DFT results

The (010) face of InPt2Y (P21/m, #11) (4.4 Å film) was studied in SOGGA (remark: doubtful: it includes the strain energy of another functional's geometry), where its surface energy equals 1.3 J m⁻². Within r²SCAN+SOC, a neutral niobium vacancy (site 1 of 3) in ordered Ta0.5Nb1.5C (Pmn21, #31) (24-atom cell, from the pure elements) is found to have an E_form of 5.0 eV. Cs2IrClBr5 (I4mm) was studied in HSE06 (remark: doubtful: it includes the strain energy of another functional's geometry), where its ΔHf equals -1.2 eV per atom. Within LDA, the (111) face of vacancy-ordered double perovskite ZrRb2Cl6 (11.7 Å film) is found to have an electron affinity (EA) of 3.5 eV. The (100) surface of WRu3 (I4/mmm) (5.7 Å film) was studied in TM (remark: doubtful: it includes the strain energy of another functional's geometry), where its surface energy equals 3.8 J m⁻². A neutral Pt vacancy in Pt2Pd9Ag (P4/mmm) (24-atom cell) was studied in HISS, where its mean density of states in a window of roughly ±0.4 eV centred on EF equals 0.934 states/eV per atom. Within MEAM (force field), CrMnNi4 (Amm2) is found to have a volume of 11 Å^3/atom. Within LDA+U, a sheet of MgSn4ZnO6 (remark: doubtful) is found to have a VBM depth below vacuum of 5.2 eV. Within HSE06, Ca4Mg4SiGe3 (I4mm) is found to have a ΔHf of -0.6 eV per atom. Within HSE06, Hf2Ta5C7 (R-3m) is found to have a mean density of states in a window of roughly ±0.4 eV centred on EF of 0.224 states/eV per atom. A zinc-for-indium substitution (next to 12 Cu, 3 Hf and 1 In) in In3Cu8Hf (Cm, #8) (1 in 9) was studied in HSE06, where its substitution energy E_sub equals 0.0 eV. Within PBEsol, the (010) face of NiPS (P21/c, #14) (8.2 Å film) is found to have a vacuum work function of 5.3 eV. A slab model of the (100) surface of Al2NbTa2 (about 14 Å thick (on the ordered crystal's own axes), with In for the outermost Al) was studied in PBEsol, where its average distance from each atom to its closest neighbor equals 2.626 Å, its out-of-plane distance between the outermost atoms equals 13.20 Å and its distance from a substituted site to the nearest host atom in the film equals 2.748 Å. Within WC, a neutral tin vacancy (next to 1 Se and 5 Te) in Sn2Ge4SeTe5 (P1, #1) (24-atom cell, from the pure elements) (remark: doubtful: it includes the strain energy of another functional's geometry) is found to have an E_form of 0.7 eV. A (10-10) film of Rb2O (about 14 Å thick) was studied in HSE06, where its calculated band gap equals 0.9 eV. Cu substituting for Pd in ZrPdIn5 (P4/mmm) (1 in 4) was studied in PBEsol, where its substitution energy E_sub equals 1.5 eV.